Computed values

We ran DFT-PBE on As1 Ni3 Sc2 (P6₃/mmc) and found that its crystal density is 6.59 g/cm³, its energy relative to the most stable decomposition products is 72 meV per atom, its cohesive energy is 4.95 eV per atom and its DOS(EF) is 0.69 per eV per atom.
We ran DFT-r2SCAN on La1 Ni2 Sn2 (I4/mmm) and found that its crystal density is 7.88 g/cm³, its energy relative to the most stable decomposition products is 45 meV per atom, its cohesive energy is 4.48 eV per atom and its DOS(EF) is 0.75 per eV per atom.
We ran DFT-r2SCAN on Al3 La1 Rh2 (Cmcm) and found that its crystal density is 6.40 g/cm³, its energy relative to the most stable decomposition products is 29 meV per atom, its cohesive energy is 5.18 eV per atom and its DOS(EF) is 0.45 per eV per atom.
We ran DFT-r2SCAN on La1 O4 Pa1 (I4₁/amd) and found that its crystal density is 8.56 g/cm³, its energy relative to the most stable decomposition products is 35 meV per atom and its cohesive energy is 7.54 eV per atom.
We ran DFT-r2SCAN on I1 La1 O1 (P4/nmm) and found that its crystal density is 5.65 g/cm³, its energy relative to the most stable decomposition products is -179 meV per atom and its cohesive energy is 5.75 eV per atom.
When K4Cu4AlF15 (P-1) is calculated with DFT-r2SCAN, the crystal density is 3.80 g/cm³, the energy relative to the most stable decomposition products is 20 meV per atom and the cohesive energy is 4.11 eV per atom.
We ran DFT-PBE on O6 Sr2 Ta1 Tm1 (P2₁/c) and found that its crystal density is 7.30 g/cm³ and its energy relative to the most stable decomposition products is -37 meV per atom.
When Cu9 O8 (Cmmm) is calculated with DFT-r2SCAN, the crystal density is 6.27 g/cm³, the energy relative to the most stable decomposition products is 43 meV per atom and the cohesive energy is 4.08 eV per atom.
When Ba1 I3 Sr1 (P3m1) is calculated with r2SCAN+rVV10, the crystal density is 4.77 g/cm³, the energy relative to the most stable decomposition products is 34 meV per atom and the cohesive energy is 3.51 eV per atom.
We ran DFT-r2SCAN on As1 Eu1 La1 (I4/mmm) and found that its crystal density is 6.94 g/cm³, its cohesive energy is 4.12 eV per atom and its DOS(EF) is 0.74 per eV per atom.
When Be3 Zn1 Zr2 (P6₃/mmc) is calculated with DFT-r2SCAN, the crystal density is 5.46 g/cm³, the energy relative to the most stable decomposition products is 100 meV per atom, the cohesive energy is 4.21 eV per atom and the DOS(EF) is 0.44 per eV per atom.
When Ba1 Mo1 Ni1 O6 Sr1 (F4̄3m) is calculated with DFT-r2SCAN, the crystal density is 6.27 g/cm³, the energy relative to the most stable decomposition products is 7 meV per atom and the cohesive energy is 5.63 eV per atom.